Simulation summary

Ca$_2$LaZn$_2$Ga$_2$ (space group R$\bar{3}$m); DFT (r2SCAN); plasma frequency 3.30 eV; √⟨v_F²⟩ 4.75 ×10⁵ m/s; interconnect figure of merit ρλ 22.8 ×10⁻¹⁶ Ω m²; lowest plasma frequency ω$_p$ 2.99 eV; largest principal plasma frequency 3.84 eV; ρλ product along the best axis 17.1 ×10⁻¹⁶ Ω m²
Mg$_3$PdAg$_2$ (space group P4/mmm); DFT (r2SCAN); real dielectric function ε$_1$(633 nm) -12; ε″(633 nm) 7.6